Calculated properties

1. RuO₄(ads) → RuO₃(ads) + O(ads) on Ru(0001) at a NH precoverage of 7.9 nm⁻², 1.02 nm² cell: RPBE//rev-vdW-DF2 (remark: the layer rearranges into a higher form than its reference, and a lower one may exist; the clean surface's value is doubtful; the top lies below the separated reactants or products) transition-state destabilisation relative to the clean surface, both energies referenced to the gas (positive = less stable) 1.24 eV
2. regular Al-Sn bond near the interface of amorphous Al2O3 on SnO(001), 0.7 Å into the SnO from interface 1, total charge 0, reaction: Al-Sn + H2 → Al-H + H-Sn: HISS (remark: one path at one site in one model; the reactants have a lower arrangement; not checked against measurements) energy barrier from the initial state to the transition state 2.67 eV, E_FS − E_IS 2.26 eV